DFT results

Q: What does PBEsol give for tetragonal palladium(II) oxide?
A: The shear modulus (Hill average) is 36.05 GPa, the Young's modulus (Hill average) is 101.5 GPa, the elastic constant C11 is 239.8 GPa, the elastic constant C12 is 109.0 GPa, the elastic constant C13 is 172.1 GPa and the elastic constant C33 is 348.1 GPa.

Task: estimate the MACE-MPA-0 (machine-learned potential) result for Cs2NaCrF6 (Fm-3m).
Answer: shear modulus (Hill average) 18.86 GPa, Young's modulus (Hill average) 48.05 GPa, elastic constant C11 52.88 GPa, elastic constant C12 26.70 GPa and elastic constant C44 24.09 GPa

Task: estimate the SevenNet-0 (machine-learned potential) result for Cd1 Mg3 N1 (Pm$\bar{3}$m, #221).
Answer: shear modulus (Hill average) 21.82 GPa, Young's modulus (Hill average) 58.77 GPa, elastic constant C11 86.08 GPa, elastic constant C12 52.66 GPa, elastic constant C44 26.09 GPa and Poisson's ratio (Hill average) 0.346

Q: What does MACE-MPA-0 (machine-learned potential) give for As3 Li4 Mn4 P1 (Amm2, #38)?
A: The shear modulus (Hill average) is 46.69 GPa and the Young's modulus (Hill average) is 114.2 GPa.

Q: What does PET-MAD-S 1.6+D3(BJ) (machine-learned potential) give for Rb2TaNbS6 (Fm-3m)?
A: The shear modulus (Hill average) is 47.91 GPa, the Young's modulus (Hill average) is 120.5 GPa, the elastic constant C11 is 170.2 GPa, the elastic constant C12 is 39.50 GPa and the elastic constant C44 is 38.84 GPa.

Task: estimate the r2SCAN result for As1 Ga1 In2 P2 (P3m1, #156).
Answer: shear modulus (Hill average) 37.99 GPa, Young's modulus (Hill average) 96.39 GPa, elastic constant C11 126.4 GPa, elastic constant C12 43.66 GPa and elastic constant C13 36.23 GPa

Q: What does PBEsol give for chalcopyrite copper gallium diselenide?
A: The shear modulus (Hill average) is 29.96 GPa, the Young's modulus (Hill average) is 78.90 GPa, the elastic constant C11 is 96.75 GPa, the elastic constant C12 is 59.18 GPa, the elastic constant C13 is 59.25 GPa and the elastic constant C33 is 96.74 GPa.

Q: What does EAM (force field) give for Cu3Au-type Ni$_3$Pt?
A: The shear modulus (Hill average) is 70.13 GPa, the Young's modulus (Hill average) is 189.4 GPa, the elastic constant C11 is 263.0 GPa, the elastic constant C12 is 185.1 GPa, the elastic constant C44 is 103.9 GPa and the Poisson's ratio (Hill average) is 0.350.

Task: estimate the SevenNet-0 (machine-learned potential) result for B2 IrAl (Pm-3m).
Answer: shear modulus (Hill average) 30.02 GPa, Young's modulus (Hill average) 86.41 GPa, elastic constant C11 258.1 GPa, elastic constant C12 226.1 GPa, elastic constant C44 45.74 GPa and Poisson's ratio (Hill average) 0.439

Task: estimate the SevenNet-l3i5 (machine-learned potential) result for La2 O2 Sc1 (I4/mmm, #139).
Answer: shear modulus (Hill average) 17.87 GPa, Young's modulus (Hill average) 45.63 GPa, elastic constant C11 73.23 GPa, elastic constant C12 34.53 GPa, elastic constant C13 19.29 GPa and elastic constant C33 38.14 GPa

Q: What does MACE-MPA-0 (machine-learned potential) give for pyrite-type palladium disulfide (Pa$\bar{3}$, #205) (remark: doubtful: the cell is unstable against strain in DFT)?
A: The shear modulus (Hill average) is 17.96 GPa, the Young's modulus (Hill average) is 49.45 GPa, the elastic constant C11 is 77.11 GPa, the elastic constant C12 is 61.74 GPa, the elastic constant C44 is 31.34 GPa and the Poisson's ratio (Hill average) is 0.377.

Q: What does PBEsol give for Cs1 F3 Mo1 (Pm$\bar{3}$m, #221)?
A: The shear modulus (Hill average) is 24.96 GPa, the Young's modulus (Hill average) is 68.51 GPa, the elastic constant C11 is 150.3 GPa, the elastic constant C12 is 59.13 GPa, the elastic constant C44 is 16.28 GPa and the Poisson's ratio (Hill average) is 0.372.

Task: estimate the MACE-MPA-0 (machine-learned potential) result for Al1 Co1 Ge1 Ru1 (P4mm, #99).
Answer: shear modulus (Hill average) 96.57 GPa, Young's modulus (Hill average) 251.9 GPa, elastic constant C11 348.1 GPa, elastic constant C12 157.0 GPa, elastic constant C13 138.3 GPa and elastic constant C33 367.5 GPa

In the lab, As (R-3m) shows a Young's modulus of 75.8 GPa.
Task: estimate the PBE+D3(BJ) result for gray arsenic (R$\bar{3}$m, #166).
Answer: shear modulus (Hill average) 42.03 GPa, Young's modulus (Hill average) 101.2 GPa, energy relative to the Cmce structure -49.37 meV/atom and Poisson's ratio (Hill average) 0.204

Task: estimate the SevenNet-l3i5 (machine-learned potential) result for Al3 As2 Sb1 (I$\bar{4}$m2, #119).
Answer: shear modulus (Hill average) 27.06 GPa, Young's modulus (Hill average) 70.60 GPa, elastic constant C11 98.76 GPa, elastic constant C12 34.41 GPa, elastic constant C13 47.00 GPa and elastic constant C33 86.87 GPa

Q: What does MACE-MPA-0 (machine-learned potential) give for Al1 Cu2 W1 (Fm$\bar{3}$m, #225)?
A: The shear modulus (Hill average) is 44.68 GPa, the Young's modulus (Hill average) is 124.7 GPa, the elastic constant C11 is 216.7 GPa, the elastic constant C12 is 190.7 GPa, the elastic constant C44 is 95.30 GPa and the Poisson's ratio (Hill average) is 0.396.